First-principles data

According to PBEsol, YSc2InN4 [Cm] (remark: doubtful) has a mean electron mass of 0.40 electron masses.

At the MACE-MPA-0+D3(BJ) (machine-learned potential) level, Mg2GeSiO6 [R3] shows a shear modulus (Hill average) of 112.8 GPa, a Young's modulus (Hill average) of 281.5 GPa, an elastic constant C11 of 384.9 GPa, an elastic constant C12 of 135.3 GPa, an elastic constant C13 of 78.48 GPa and an elastic constant C33 of 332.9 GPa.